Calculated properties

non-crystalline Ga-Zn oxide of metal composition Ga:Zn = 1:1, O atom (bonded to 3 Zn; 2.57 Å from the defect) at interstitial H (charge -1; as H on metal; nearest metals Zn at 1.7 Å, Zn at 1.9 Å, Zn at 2.3 Å, Zn at 2.8 Å and Zn at 3.0 Å); DFT (r2SCAN) (remark: not checked against measurements; a learned potential made the glass; usually not the lowest form at this charge; includes a lasting rearrangement of the glass; without the cell's charged background, about 0.2 eV higher per unit of positive charge; with the core hole its sign may differ); ΔE_B(O 1s, initial state) with respect to the pristine-film O average: -0.61 eV; initial-state contribution to the O 1s binding energy shift, referenced to the same atom with no defect present: -0.20 eV
amorphous form of Ga2O3, Ga atom (neighbours O at 1.77, 1.82, 1.85 and 1.88 Å; nearest metal Ga at 2.75 Å; 4.29 Å from the defect) at an O vacancy holding one H (charge 0; as H on metal; the missing O was bonded to 3 Ga; nearest metals Ga at 1.8 Å, Ga at 1.9 Å, Ga at 2.1 Å, Ga at 3.1 Å and Ga at 3.3 Å); DFT (r2SCAN) (remark: not checked against measurements; a learned potential made the glass; this method's Ga and In couplings were 30 to 70% too small in two measured radicals; the isotropic part lacks core polarization; this form is never the stable one in HSE06); ⁶⁹Ga isotropic hyperfine coupling constant: 58.9 MHz; smallest-magnitude principal value of the ⁶⁹Ga hyperfine tensor: 56.6 MHz; ⁶⁹Ga hyperfine coupling A_yy (intermediate-magnitude principal value): 58.0 MHz; largest-magnitude principal value of the ⁶⁹Ga hyperfine tensor: 62.1 MHz
S substituting for Si at the coincidence interface of Pnma NiSi(010) with two sheets of graphene, one solute per 1.13 nm² of interface, 4:21 surface-cell match, rotation angle 12.6°, graphene under 2.4% and 1% in-plane strain; rev-vdW-DF2 (remark: not checked against measurements; an idealized interface, with no sites tried inside the graphene); solute segregation energy to the energetically preferred site from a substitutional site in bulk NiSi (negative if bound): -1.80 eV
a-Si3N4 slab terminated by NH2 (4.3 nm⁻²) and NH (4.3 nm⁻²), reaction NH2* + Si(OH)(OtBu)3 → C12H27O4Si* + NH3 (Si(OH)(OtBu)3 = tris(tert-butoxy)(hydroxy)silane), 1.16 nm² supercell; r2SCAN+rVV10 (remark: its edge-sharing tetrahedra may be unusually reactive; one patch of a glass that a learned potential made; the slab has a lower form); d_Si-O (new bond, product state): 1.64 Å
gaseous GeH2Cl2, name: dichlorogermane; r2SCAN-D4//ωB97X-D3(BJ) (remark: this method's mean absolute error is over its lab check's limit); vertical IE: 10.88 eV
bare Pt(111), reaction SiMe2(NMe2)2 → C6H17N2Si* + H* (by C-H scission; SiMe2(NMe2)2 = bis(dimethylamino)dimethylsilane), 1.07 nm² cell, gas at 10 Pa; transition-state theory on rev-vdW-DF2//r2SCAN+rVV10 (remark: this method missed its lab check on sticking probabilities; assumes that the H is carried off; its electronic state is in doubt); log10 of the site-normalized net reaction rate in s⁻¹ at 150 °C, with competing channels neglected: 4.3; log10 of the site-normalized net reaction rate in s⁻¹ at 250 °C, with competing channels neglected: 4.2; log10 of the site-normalized net reaction rate in s⁻¹ at 350 °C, with competing channels neglected: 3.5; log10 of the site-normalized net reaction rate in s⁻¹ at 450 °C, with competing channels neglected: 2.5
NiF adsorbed on Ni/Si-terminated NiSi(111); RPBE//rev-vdW-DF2 (remark: the same calculation in rev-vdW-DF2 missed its lab check; a bond is so stretched that an adsorbate may be little more than its pieces; some starts fell apart, so it may be short-lived); formation energy relative to Ni(s), HF(g) and H2(g): -1.12 eV
Zr–Ba pair (neutral atoms, isolated), lowest-energy state found, μ > 0 for Ba(δ+) polarity; scalar-relativistic r2SCAN; electric dipole moment μ(r = 0.35 Å): -3.54 D; electric dipole moment μ(r = 0.4 Å): -4.09 D; electric dipole moment μ(r = 0.45 Å): -3.50 D; electric dipole moment μ(r = 0.5 Å): -2.57 D; electric dipole moment μ(r = 0.6 Å): -1.62 D; electric dipole moment μ(r = 0.7 Å): -0.73 D
acidic Sn–O hydrolysis (cluster: Sn(OH)3-OSn(OH)3, model for: SnO2, etchant: aq. H3O⁺), hydrolysis in 1 M etchant with 3 extra explicit solvent waters; r2SCAN-D4/SMD//B3LYP-D4 (remark: this method missed its lab check; the change with temperature is unreliable; the metal has fewer neighbors than in many solids, so may react far more easily than its film; the metal may hold too few waters; ωB97M-V's barriers on metals are below measured ones; forms with a further bridge, which can be much lower, were left out); log10(k_Eyring/s⁻¹) per bond at 80 °C with 1 mol/L etchant: 5.8; log10(k_Eyring/s⁻¹) per bond at 160 °C with 1 mol/L etchant: 7.1
ZrH3Cl → ZrH3 + Cl (gas phase); ωB97M-V//ωB97X-D3(BJ) (remark: not checked against measurements); bond dissociation energy at 0 K: 5.27 eV
single In atom on freestanding pristine monolayer 1T-SnS2, most stable binding configuration; r2SCAN+rVV10 (remark: the spin state depends on the k-mesh); Hirshfeld spin moment of In: 0.01 μB; M_tot: 1 μB
RuSb [Pnma], r2SCAN structure, axes b < a < c; hybrid DFT (HSE06); specific Sharvin conductance, (001) plane: 0.501 ×10¹⁵ S/m²; specific Sharvin conductance, (100) plane: 0.504 ×10¹⁵ S/m²; specific Sharvin conductance, (010) plane: 0.653 ×10¹⁵ S/m²; specific Sharvin conductance, (110) plane: 0.635 ×10¹⁵ S/m²; specific Sharvin conductance, (101) plane: 0.472 ×10¹⁵ S/m²; specific Sharvin conductance, (011) plane: 0.652 ×10¹⁵ S/m²
GaInO4Zn [R3m, no. 160], W substituting for In (W_In), ordered cell, q = +3, no phonon-electron scattering, n_def = 1e20 cm⁻³, isotropic average; HSE06 (partly with r2SCAN force constants) + T-matrix and Boltzmann transport (remark: the same calculation in r2SCAN missed its lab check on dopants that give free carriers; the defect's scattering is probably a little low; the change in the bonds probably reaches beyond the atoms calculated; the real, disordered material conducts heat much less well); κ_lat(200 K): 23.6 W m-1 K-1; κ_lat(400 K): 12.2 W m-1 K-1; κ_lat(600 K): 8.48 W m-1 K-1
gas-phase dissociative ionization e⁻ + CoCp(CO)(PH3) → CoCp(PH3)⁺ + CO + 2 e⁻; PBE0-D3(BJ)//ωB97X-D3(BJ) (remark: not checked against measurements; the double hybrid and the other functionals disagree); minimum energy thermochemically required for the reaction at 0 K: 7.58 eV
β-ZrF4(100), reaction Zr(PMe3)2* + 4 F* → Zr vacancy + ZrF4(PMe3)2(g) at a top Zr atom (originally bonded to 6 F), 1.54 nm² cell; RPBE//r2SCAN+rVV10 (remark: not checked against measurements; a state may be metastable); etch product desorption energy: -0.55 eV
(11-20) surface of α-AlF3, reaction Al* + F* + Hhfac(g) → Al(hfac)* + HF(g) at a top Al atom (originally bonded to 5 F), 1.39 nm² surface cell; r2SCAN+rVV10 (remark: not checked against measurements); ΔE_rxn for the ligand-uptake step: -1.33 eV
hydroxylated monoclinic ZrO2(-111), with 4.5 bridging OH per nm², MoO2Cl2 adsorbed on a full inhibitor layer of butylphosphonic acid (bound by BuPO3H2 + OH* → PC4H10O3* + H2O; 4.5 per nm²), less one molecule per cell,, 1.33 nm² cell, gas at 10 Pa; transition-state theory on HSE06-D3(BJ)//r2SCAN+rVV10 (remark: not checked against measurements; the reference layer relaxed to a lower form; with estimated vibrations); lg θ_eq for molecular adsorption at 400 °C, with no reactions considered: -7.4
amorphous SiBCN with 8% H (modelled as Si28B24N54C8H10), reaction B-C + H2O → B-OH + H-C of one molecule with one B-C bond, at one 1.55 Å bond picked as typical, with the attacked B bonded to 2 N and 1 C, and the leaving C to 2 B and 2 Si at angles of 99°, 111° and 118° to the bond, at the transition state; r2SCAN+rVV10 (remark: the glass is a bond-switching model); Bader charge on B at the site of attack: 2.26 e; Bader charge on the leaving C atom: -2.49 e; Bader charge of the oxygen from the molecule: -1.33 e; net Bader charge on the transferring H: 0.38 e
Ni-doped Pbcn HfO2 (3.12 cat.% Ni) with compensating O vacancies on 1.56% of O sites, fully relaxed, single Hf31NiO63 SQS; DFT (LDA) (remark: not checked against measurements); ΔE relative to the polar Pca2_1 phase: 129.6 meV per formula unit
gas-phase dissociation Mo(NtBu)(OH)2 → Mo(NtBu)(OH) + OH; r2SCAN-D4//ωB97X-D3(BJ) (remark: not checked against measurements; a ground state's spin is unsure); bond dissociation energy at 0 K: 4.10 eV
C [Fd-3m, no. 227], substitutional vanadium, charge state +1, V relaxed off-center; DFT-PBEsol (remark: from a small supercell, whose images affect the defect strongly); interatomic distance from V to each of its 3 nearest C among the neighbours of V and of its original site: 1.75 Å; k_stretch(V–C) for the 3 nearest C neighbouring V or its starting site: 32.1 eV/Å²; 4th shortest V···C contact distance among C atoms adjacent to V or to its initial position: 2.08 Å; k_stretch(V–C) for the 4th closest C to V among those adjacent to it or to its initial site: 8.3 eV/Å²
amorphous In-Ga-Zn oxide (In:Ga:Zn = 1:1:2), O atom (bonded to 2 In and 2 Zn; 3.79 Å from the defect) at interstitial H (charge -1; as a hydroxyl; nearest metals Zn at 2.4 Å, Zn at 2.5 Å, In at 2.7 Å, Zn at 2.8 Å and Zn at 3.3 Å); DFT (r2SCAN) (remark: not checked against measurements; a learned potential made the glass; metals trap two of the electrons, and in HSE06 such forms are almost never as stable as charge +1; includes a lasting rearrangement of the glass; without the cell's charged background, about 0.2 eV higher per unit of positive charge; with the core hole its sign may differ); ΔE_B(O 1s, initial state) with respect to the pristine-film O average: -0.45 eV; initial-state contribution to the O 1s binding energy shift, referenced to the same atom with no defect present: 0.12 eV
gas-phase reaction AlMe2Cl(thf) → AlMe2Cl + THF, thf: tetrahydrofuran; PBE0-D3(BJ); Al-O bond length to the leaving ligand in the reactant: 1.950 Å; overall Wiberg-Mayer bond order between the leaving ligand and the rest of the complex: 0.36; relaxed force constant of the breaking bond: 114 N/m; Bader fragment charge of the leaving ligand before dissociation: 0.00 e; electronic dissociation energy to frozen fragments: 147 kJ mol⁻¹
clean copper (111) surface, reaction Ru(EtCp)2 → C14H17Ru* + H* (by C-H scission; Ru(EtCp)2 = bis(ethylcyclopentadienyl)ruthenium) at a full inhibitor layer of iodoethane (bound by EtI → C2H5* + I*; 2.7 per nm²), surface cell area 1.48 nm², p = 10 Pa; transition-state theory on optB88-vdW//r2SCAN+rVV10 (remark: not checked against measurements; assumes that the H is carried off; with estimated vibrations); log10 of the site-normalized net reaction rate in s⁻¹ at 150 °C, with competing channels neglected: -12.0; log10 of the site-normalized net reaction rate in s⁻¹ at 250 °C, with competing channels neglected: -9.8; log10 of the site-normalized net reaction rate in s⁻¹ at 350 °C, with competing channels neglected: -8.3